Calculated properties

When PbGeTeO$_{6}$ (space group P312, #149) is calculated with r²SCAN, the rigidity modulus is 53 GPa and the Young's modulus is 138 GPa.
When the (111) surface of LaCuSe2 (space group P21/c) is calculated with r²SCAN, the surface energy γ is 0.5 J m-2.